Simulation summary

compound & space group & method & result \\
\hline
InGa$_{2}$Al$_{2}$N$_{5}$ & Imm2 & PET-OMAD-S (machine-learned potential) & enthalpy of formation -0.82 eV per atom \\
CsRbTeSe & P3m1 & WC & mean atomic volume 43.8 Å3/atom \\